Simulation summary

monoclinic ZrO2 (P21/c), Mg on Zr's site next to N on O's site, charge +2, spin 1/2, on the O site with 3 Zr at a mean 2.09 Å, about C1 symmetry, nucleus: Zr with 6 O at 2.00 to 2.30 Å and 1 N at 2.63 Å, 2.63 Å from the atom with the most spin by r2SCAN on HSE06 geometries => quadrupole coupling eQVzz/h of ⁹¹Zr 55.4 MHz, net spin on the atom (in its Voronoi cell) 0.028 electrons
HfZrO4 (Pc), S on O's site, polar orthorhombic phase, Hf and Zr in alternate (001) planes, charge -1, spin 1/2, on the O site with 1 Hf and 2 Zr at a mean 2.11 Å, about C1 symmetry, nucleus: Zr with 7 O at 2.01 to 2.34 Å, 3.83 Å from the atom with the most spin by HSE06 hybrid DFT (remark: not checked against measurements) => quadrupole coupling eQVzz/h of ⁹¹Zr 31.6 MHz, field-gradient asymmetry η 0.59
wurtzite AlN, nearest-neighbor N$_{i}$–Zr$_{Al}$ pair, charge -1, spin 1/2, about C1 symmetry, nucleus: Zr with 5 N at 2.04 to 2.13 Å, part of the defect, 2.04 Å from the atom with the most spin by r2SCAN on HSE06 geometries (remark: this charge is never the stable one) => quadrupole coupling eQVzz/h of ⁹¹Zr -47.4 MHz, net spin on the atom (in its Voronoi cell) -0.006 electrons
α-Al$_2$O$_3$ (R$\bar{3}$c), nearest-neighbor H$_{i}$–Zr$_{Al}$ pair, charge -2, spin 1, about C3 symmetry, nucleus: Zr with 1 H at 1.78 Å and 6 O at 2.15 to 2.26 Å, part of the defect and with the most spin by PBEsol on HSE06 geometries (remark: not checked against measurements; not a gapped ground state in this method) => quadrupole coupling eQVzz/h of ⁹¹Zr 8.88 MHz